DFT results

At the HSE06 level, Sr2In2O5 in C2/m shows a calculated smallest direct gap of 3.435 eV.
According to optB88-vdW, rhombohedral BS has a calculated smallest direct gap of 3.225 eV.